With SevenNet-0 (machine-learned potential), we obtain for TmMn₂Ge₂ (I4/mmm, No. 139) (-3% biaxial strain in the (110) plane) an atomic volume of 16.1 Å³ per atom.
With DFT (PBEsol), we obtain for Zn₃Al₂S₅Se (R3, No. 146) (+2% biaxial strain in the (0001) plane) an electron effective mass of 0.21 m_0.
Experiment gives unstrained NiAl3 (Pnma) a band gap of 0 eV (metallic, no gap). Calculations on NiAl₃ (Pmmm, No. 47) (-0.8% biaxial strain in the (001) plane) with DFT-LDA yield a calculated energy band gap of 0.00 eV.
With HSE06 hybrid DFT, we obtain for Cu2TeSe6 (P-31m) (remark: without LO-TO splitting) a highest optical phonon frequency at Γ of 180 cm-1.
With MS0, we obtain for In₂Ga₂N₃As (R3m, No. 160) an atomic volume of 16.2 Å³ per atom.
With DFT (PBEsol), we obtain for Ca₂Ge₄Se₃S₃ (P2/m, No. 10) a formation enthalpy of -0.82 eV atom⁻¹.
With MACE-MPA-0 (machine-learned potential), we obtain for Sc₃Sb₂Te (P6₃/mmc, No. 194) a single-crystal elastic constant C44 of 56.04 GPa, a Voigt-Reuss-Hill Poisson ratio ν_VRH of 0.237, a polycrystalline P-wave velocity of 4.609 km s⁻¹, an isotropic aggregate V_S of 2.706 km s⁻¹ and a Debye temperature from elastic constants of 302.8 K.
Calculations on SbSe₂ (P-3m1, No. 164) with PET-OMAD-S (machine-learned potential) (remark: doubtful: it includes the strain energy of another functional's geometry) yield a relative energy vs. the C2/m polymorph of 42.30 meV per atom.